dissociative electron ionisation of isolated Ru(CO)2(N2) (products: Ru(CO)2, N2⁺, 2 e⁻)
functional: CCSD(T)//ωB97X-D3(BJ)
remark: not checked against measurements
thermochemical threshold at 0 K: 16.37 eV

the gas-phase dissociative electron attachment e⁻ + GeHMeCl2 → GeHCl2⁻ + CH3
functional: ωB97M-V//ωB97X-D3(BJ)
remark: not checked against measurements
thermochemical threshold at 0 K: 0.32 eV

gas-phase dissociative electron attachment e⁻ + GeH2MeCl → GeHMeCl⁻ + H
functional: ωB97M-V//ωB97X-D3(BJ)
remark: not checked against measurements
thermochemical threshold at 0 K: 1.34 eV

gas-phase dissociative electron attachment e⁻ + GaMe2(OH2) → GaMe2⁻ + H2O
functional: PBE0-D3(BJ)//ωB97X-D3(BJ)
remark: not checked against measurements
thermochemical threshold at 0 K: -0.60 eV

gas-phase dissociative ionization e⁻ + GaH(NMe2)2 → Ga(NMe2)2⁺ + H + 2 e⁻
functional: B2GP-PLYP-D3(BJ)//ωB97X-D3(BJ)
remark: not checked against measurements
thermochemical threshold at 0 K: 9.56 eV

gas-phase ion-pair formation e⁻ + FeCp(SiH3)(CO) → FeCp(CO)⁺ + SiH3⁻ + e⁻
functional: PBE0-D3(BJ)//ωB97X-D3(BJ)
remark: not checked against measurements; a ground state's spin is unsure
thermochemical threshold at 0 K: 7.65 eV

dissociative electron ionisation of isolated C2H5 (products: CH3, CH2⁺, 2 e⁻), parent molecule: ethyl radical
functional: r2SCAN-D4//ωB97X-D3(BJ)
remark: not checked against measurements
thermochemical threshold at 0 K: 14.63 eV

the gas-phase ion-pair formation e⁻ + InMe2 → InMe⁺ + CH3⁻ + e⁻
functional: B2GP-PLYP-D3(BJ)//ωB97X-D3(BJ)
remark: not checked against measurements
thermochemical threshold at 0 K: 8.37 eV

Mg(OH)⁺ formation from gas-phase MgI(OH) (e⁻ + MgI(OH) → Mg(OH)⁺ + I + 2e⁻)
functional: PBE0-D3(BJ)//ωB97X-D3(BJ)
remark: not checked against measurements
thermochemical threshold at 0 K: 10.93 eV

gas-phase dissociative ionization e⁻ + CH2C≡CH → CHCCH + H⁺ + 2 e⁻, parent molecule: propargyl radical
functional: r2SCAN-D4//ωB97X-D3(BJ)
remark: not checked against measurements
thermochemical threshold at 0 K: 17.50 eV

reaction SnClBr(g) + e⁻ → SnCl⁺(g) + Br⁻(g) + e⁻
functional: B2GP-PLYP-D3(BJ)//ωB97X-D3(BJ)
remark: not checked against measurements
thermochemical threshold at 0 K: 7.28 eV

Cl⁻ + ZrCl3·py channel in gas-phase DEA to the pyridine adduct ZrCl4·py, py: pyridine
functional: B2GP-PLYP-D3(BJ)//ωB97X-D3(BJ)
remark: not checked against measurements
thermochemical threshold at 0 K: 1.24 eV

dissociative attachment process e + GeF3(NH2) → F⁻ + GeF2(NH2) in the gas phase
functional: ωB97M-V//ωB97X-D3(BJ)
remark: not checked against measurements
thermochemical threshold at 0 K: 1.98 eV

the gas-phase dissociative ionization e⁻ + BMe(OH)2 → BMe(OH)⁺ + OH + 2 e⁻
functional: B2GP-PLYP-D3(BJ)//ωB97X-D3(BJ)
remark: not checked against measurements
thermochemical threshold at 0 K: 12.40 eV

the gas-phase ion-pair formation e⁻ + GeCl(OEt) → Ge(OEt)⁺ + Cl⁻ + e⁻
functional: CCSD(T)//ωB97X-D3(BJ)
remark: not checked against measurements
thermochemical threshold at 0 K: 7.12 eV

gas-phase dissociative ionization e⁻ + GeMe → Ge + CH3⁺ + 2 e⁻
functional: ωB97M-V//ωB97X-D3(BJ)
remark: not checked against measurements; an atom's spin-orbit lowering may be too small
thermochemical threshold at 0 K: 12.35 eV

the gas-phase dissociative electron attachment e⁻ + YCl2(NCO) → YCl2 + NCO⁻
functional: ωB97M-V//ωB97X-D3(BJ)
remark: not checked against measurements
thermochemical threshold at 0 K: 1.85 eV

gas-phase dissociative ionization e⁻ + ZnEt2(AsH3) → ZnEt(AsH3) + C2H5⁺ + 2 e⁻
functional: ωB97M-V//ωB97X-D3(BJ)
remark: not checked against measurements
thermochemical threshold at 0 K: 10.86 eV

the gas-phase dissociative electron attachment e⁻ + Ti(O)H → TiH⁻ + O
functional: ωB97M-V//ωB97X-D3(BJ)
remark: not checked against measurements
thermochemical threshold at 0 K: 6.23 eV

gas-phase dipolar dissociation e⁻ + CrH → Cr⁺ + H⁻ + e⁻
functional: PBE0-D3(BJ)//ωB97X-D3(BJ)
remark: not checked against measurements
thermochemical threshold at 0 K: 8.55 eV

gas-phase dissociative ionization e⁻ + In(CH2SiMe3)Cl2 → InCl2 + CH2SiMe3⁺ (rearranged) + 2 e⁻
functional: r2SCAN-D4//ωB97X-D3(BJ)
remark: not checked against measurements
thermochemical threshold at 0 K: 9.06 eV

electron-attachment-induced OH loss from gas-phase TiCl3(OH) giving TiCl3⁻
functional: CCSD(T)//ωB97X-D3(BJ)
remark: not checked against measurements; a large triples correction
thermochemical threshold at 0 K: 2.58 eV

the gas-phase dissociative ionization e⁻ + SiHFI2 → SiFI2⁺ + H + 2 e⁻
functional: r2SCAN-D4//ωB97X-D3(BJ)
remark: not checked against measurements
thermochemical threshold at 0 K: 11.18 eV

the gas-phase dissociative electron attachment e⁻ + SnMe2(OMe)2 → SnMe(OMe)2 + CH3⁻
functional: ωB97M-V//ωB97X-D3(BJ)
remark: not checked against measurements
thermochemical threshold at 0 K: 2.86 eV

gas-phase ion-pair formation e⁻ + Co(MeCp)(CO)2 → Co(CO)2⁺ + MeCp⁻ + e⁻
functional: B2GP-PLYP-D3(BJ)//ωB97X-D3(BJ)
remark: not checked against measurements
thermochemical threshold at 0 K: 9.95 eV

gas-phase dissociative electron attachment e⁻ + Pd(acac)2 → Pd(acac) + acac⁻, acac: acetylacetonato
functional: B2GP-PLYP-D3(BJ)//ωB97X-D3(BJ)
remark: not checked against measurements
thermochemical threshold at 0 K: 0.79 eV

the gas-phase dissociative ionization e⁻ + Zn(OH)(iPr-amd) → Zn(OH) + iPr-amd⁺ (rearranged) + 2 e⁻, iPr-amd: N,N'-diisopropylacetamidinato
functional: ωB97M-V//ωB97X-D3(BJ)
remark: not checked against measurements
thermochemical threshold at 0 K: 9.24 eV

the gas-phase dissociative ionization e⁻ + VEtCl3 → VEtCl2⁺ + Cl + 2 e⁻
functional: r2SCAN-D4//ωB97X-D3(BJ)
remark: not checked against measurements
thermochemical threshold at 0 K: 11.52 eV

the gas-phase dissociative electron attachment e⁻ + RuI2(CO) → RuI2⁻ + CO
functional: B2GP-PLYP-D3(BJ)//ωB97X-D3(BJ)
remark: not checked against measurements
thermochemical threshold at 0 K: -1.23 eV

gas-phase dissociative electron attachment e⁻ + MoCp(CO)3 → Mo(CO)3⁻ + Cp
functional: ωB97M-V//ωB97X-D3(BJ)
remark: not checked against measurements
thermochemical threshold at 0 K: 2.97 eV

electron-attachment-induced NH2 loss from gas-phase SiCl(NH2)2 giving SiCl(NH2)⁻
functional: PBE0-D3(BJ)//ωB97X-D3(BJ)
remark: not checked against measurements
thermochemical threshold at 0 K: 2.30 eV

gas-phase dissociative electron attachment e⁻ + BH2(NMe2) → BH2 + NMe2⁻
functional: r2SCAN-D4//ωB97X-D3(BJ)
remark: not checked against measurements
thermochemical threshold at 0 K: 4.92 eV